Calculated properties

Crystal & System & Functional & Remark & Result \\
\hline
gas-phase reaction B2H6 → 2 BH3 & - & r2SCAN+rVV10//PBE0-D3(BJ) & not checked against measurements & ΔH_diss(298 K) 188.4 kJ/mol \\
melt-quenched amorphous InGaZnO4 (quench rate 3 K/ps) & In atom (bonded to 6 O; 2.81 Å from the defect) at interstitial H (charge -1; as a hydroxyl; nearest metals Ga at 2.4 Å, In at 2.5 Å, In at 2.8 Å, In at 3.2 Å and Zn at 3.3 Å) & DFT-r2SCAN & not checked against measurements; a learned potential made the glass; it may ionize in a larger cell; metals trap two of the electrons, and in HSE06 such forms are almost never as stable as charge +1; includes a lasting rearrangement of the glass; without the cell's charged background, about 0.2 eV higher per unit of positive charge; with the core hole its sign may differ & ΔEB(In 1s, initial state) with respect to the pristine-film In average -0.08 eV; In 1s binding energy shift in the initial-state approximation, relative to the same atom without the defect -0.13 eV \\
gas-phase reaction Mn(SiH3)(CO)5 → Mn(CO)5 + SiH3 & - & a collision-limit estimate on ωB97M(2)//PBE0-D3(BJ) & not checked against measurements & upper bound on log10(k∞/s⁻¹) at 200 °C -13.8; upper bound on log10(k∞/s⁻¹) at 300 °C -8.3; upper bound on log10(k∞/s⁻¹) at 400 °C -4.4 \\
pair of neutral Sc and Lu atoms in vacuum & lowest electronic state found, spin-unrestricted & scalar-relativistic r2SCAN & - & net unpaired electron count at an internuclear distance of 0.3 Å 2; net unpaired electron count at an internuclear distance of 0.35 Å 2; net unpaired electron count at an internuclear distance of 0.4 Å 2; net unpaired electron count at an internuclear distance of 0.45 Å 2; net unpaired electron count at an internuclear distance of 0.5 Å 2; net unpaired electron count at an internuclear distance of 0.6 Å 2 \\
monoclinic P21/c HfO2 with 12.5% cation-site In doping and 3.12% of O sites vacant for charge compensation & stress-free, one quasi-random Hf28In4O62 cell & DFT (LDA) & not checked against measurements & minimum pseudocubic lattice parameter 5.085 angstrom; bpc (apc ≤ bpc ≤ cpc) 5.127 angstrom; maximum pseudocubic lattice parameter 5.247 angstrom \\
bare Ag(111) & ordered monolayer of the phosphonic acid C18H39O3P (R-PO(OH)2 → RPO3H* + ½ H2, R = octadecyl) & optB88-vdW on rev-vdW-DF2 geometries & not checked against measurements; a small difference, which magnifies errors & reaction energy per additional molecule as coverage goes from 3.47 to 3.97 nm⁻² (negative if favourable) -3.7 eV; reaction energy per additional molecule as coverage goes from 3.97 to 4.63 nm⁻² (negative if favourable) -3.1 eV \\
gaseous RuH(PF3)3 & name: hydridotris(trifluorophosphine)ruthenium & ωB97M-V//ωB97X-D3(BJ) & - & Ru 4d character of the orbital vacated on vertical ionization 51 %; P 3p character of the orbital vacated on vertical ionization 18 %; P 3s character of the orbital vacated on vertical ionization 16 %; F 2p character of the orbital vacated on vertical ionization 8 %; proportion of the orbital vacated on vertical ionisation lying outside the occupied shells of the free atoms 7 %; root-mean-square (RMS) radius of the orbital from which the electron is removed in vertical ionization 1.8 angstrom \\
HF/β-Si3N4(0001) (adsorbed amount 4.0 nm⁻², surface groups before adsorption: 6.0 F/nm² and 6.0 NH/nm²) & reaction HF(g) → HF(surface, split or whole), 1.50 nm² cell & (RPA+rSE)@PBEsol//r2SCAN+rVV10 & not checked against measurements; a rebuilt layer, which a real surface needn't reach & average reaction energy from zero to this coverage -0.94 eV \\
Si substituting for Co at the coincidence interface of Si-terminated CoSi2(111) with Ta-terminated WC-type TaN(0001) & substituting for Co 1.4 Å from the interface plane, one antisite atom per 0.86 nm², matched at 7:12 surface cells, rotated by 10.9°, TaN strained by -2.2% and -2.2% & DFT-r2SCAN & not checked against measurements; an idealized interface, with no sites tried inside the TaN & solute segregation energy, referenced to a substitutional site in bulk CoSi2 (negative values favour segregation) 0.28 eV \\
gas-phase reaction SiMe3(NHSiMe3) + H2O → SiMe2(NHSiMe3)(OH) + CH4 & - & transition-state theory on PBE0-D3(BJ) & not checked against measurements; the barrier from the reactants' complex may be much higher & log10 of the effective first-order rate constant in s⁻¹ for 100 Pa of coreactant at 200 °C -17.9; log10 of the effective first-order rate constant in s⁻¹ for 100 Pa of coreactant at 300 °C -14.5; log10 of the effective first-order rate constant in s⁻¹ for 100 Pa of coreactant at 400 °C -12.1 \\
gaseous SiCl(OMe)3 & name: chlorotrimethoxysilane & PBE0-D3(BJ)//ωB97X-D3(BJ) & not checked against measurements & ionization energy without geometry relaxation 10.31 eV; adiabatic ionisation energy 9.68 eV \\
clean TiC (100) facet & reaction MoO2Cl2 → MoO2Cl* + Cl*, 1.21 nm² cell & rev-vdW-DF2//r2SCAN+rVV10 & not checked against measurements & reaction energy with the products still adsorbed, referenced to the separated reactants -2.31 eV \\
amorphous InZnO_x (In/Zn = 1/5) & O atom (bonded to 1 In and 3 Zn; 3.26 Å from the defect) at an O vacancy (charge +2; the missing O was bonded to 2 In and 2 Zn; nearest metals In at 1.8 Å, Zn at 2.2 Å, Zn at 2.5 Å, In at 2.9 Å and Zn at 3.2 Å) & LAK on r2SCAN geometries & such values missed their lab check; a learned potential made the glass & ¹⁷O NMR quadrupolar coupling parameter C_Q 3.46 MHz \\
layer of atomic O on the Si-terminated PtSi(011) surface & axes b < a < c, 10.1 O atoms/nm² & rev-vdW-DF2 & this method missed its lab check on pure metals; metastable, as a structure with a displaced host atom lies over 1 eV lower & mean adsorption energy per O atom (O taken from gaseous H2O minus H2, negative if exothermic) 0.24 eV \\
Mn at the coincidence boundary between Cu (001) and TiN (001) & one solute atom per 0.83 nm², matched at 13:9 surface cells, rotated by 33.7°, TiN strained by 1.5% and 1.5% & RPBE & not checked against measurements; an idealized interface, with no sites tried inside the TiN & min E_seg vs. substitutional solute in bulk Cu (E_seg < 0: segregation favored) -0.50 eV \\
amorphous oxide with a metal composition of In:Ga:Zn = 1:3:6 & In atom (neighbours O at 2.04, 2.09, 2.11, 2.28 and 2.45 Å; nearest metal Ga at 2.90 Å; 3.59 Å from the defect) at an O vacancy (charge +1; the missing O was bonded to 1 In, 1 Ga and 1 Zn; nearest metals Ga at 2.1 Å, In at 2.1 Å, Zn at 2.5 Å, Zn at 3.2 Å and Ga at 3.4 Å) & DFT-r2SCAN & a learned potential made the glass; this form is never the stable one in HSE06 & l = 0 component of the spin population in the atom's PAW augmentation sphere 0.002 electrons; on-site p spin magnetisation within the PAW radius 0.000 electrons; d-orbital spin population in the atom's PAW sphere 0.000 electrons \\
α-cristobalite SiO2(101) with 4.9 single silanols per nm² & band of the O-H stretch of OH bonded to Hf (the 2nd highest in wavenumber of 3 such; one mode per cell) at the reacting site before the step Hf-O-H* + SiH3(NiPr2) → Hf-O-SiH3* + HNiPr2 (earlier: HfCl4 binds at O-H and loses Cl as HCl, then H2O replaces the grafted group's Cl with OH, releasing HCl (three times)), 1.6 nm² cell & rev-vdW-DF2 & not checked against measurements & surface-normal component of the infrared intensity per cell 0.9 km/mol \\
the reaction Mo((CH3)3CN)2(N(CH3)2)2* → Mo((CH3)3CN)(N(CH3)2)2* + (CH3)3CN* on Si-terminated tetragonal MoSi2(112) & - & harmonic transition-state theory on r2SCAN+rVV10//rev-vdW-DF2 & the same calculation in rev-vdW-DF2 missed its lab check on barriers; only an estimate, as no saddle converged & log10(k1/s⁻¹), forward step, T = 200 °C -7.5; log10(k1/s⁻¹), forward step, T = 300 °C -4.0; log10(k1/s⁻¹), forward step, T = 400 °C -1.6; log₁₀(k_−1/s⁻¹), reverse step, per site with θ = 1 for each reacting adsorbate, T = 300 °C -20.6; reactive sticking coefficient at 300 °C (log10) 0.0 \\
gas-phase dissociative ionization e⁻ + GaH3(PMe3) → GaH2(PMe3) + H⁺ + 2 e⁻ & - & ωB97M-V//ωB97X-D3(BJ) & not checked against measurements & thermochemical onset at 0 K 16.91 eV \\
aqueous reaction of water with the SiGe model cluster SiH(GeH3)(OH)-GeH3 that breaks the Si–Ge bond & 3 further explicit waters, in pure water, direct path with no adduct & ωB97M-V/SMD//B3LYP-D4 & this method missed its lab check & Gibbs free energy of the reactant complex relative to the separated reactants at 25 °C 12.0 kJ/mol; ΔG(separated reactants → TS1) at 25 °C for Si–Ge cleavage with Si–O formation and H transfer 83.0 kJ/mol; Gibbs free energy of the intermediate (bond cleaved, new group on the central atom) relative to the separated reactants at 25 °C 65.0 kJ/mol; free energy of the product complex with respect to the isolated reactants at 25 °C -70.8 kJ/mol \\
one Cs atom on a free-standing graphene monolayer with a divacancy and 4 substitutional O at its rim & where it lands, in a periodic sheet of 70 atoms & r2SCAN+rVV10 & - & work function on the side with the atom 2.56 eV \\
H-terminated Si(110) surface, one H atop each top Si atom, after F substitution of 4.8 H nm⁻² & removal of one surface atom as SiF(g), 1.25 nm² cell & RPBE//r2SCAN+rVV10 & not checked against measurements; an upper bound & lowest-energy removal cost among the sites examined, any ligands taken off the surface 4.57 eV \\
gas-phase reaction [InCl2(OtBu)]2 → 2 InCl2(OtBu) & - & CCSD(T)//PBE0-D3(BJ) & not checked against measurements & enthalpy of dissociation at 298 K 264.2 kJ/mol \\
α-Al2O3 (surface orientation (0001), no adsorbates) & ordered monolayer of the carboxylic acid C12H24O2 (R-COOH → RCOO* + H*, R = undecyl, H* on a surface anion), 2.56 molecules per nm², 1 per cell & rev-vdW-DF2 & not checked against measurements & per-molecule reaction energy ΔEr (from the uncoated surface and gaseous reactant, ΔEr < 0 favorable) -2.89 eV; area-normalised energy of reaction between the uncoated substrate and the vapour (negative when exothermic) -7.4 eV/nm² \\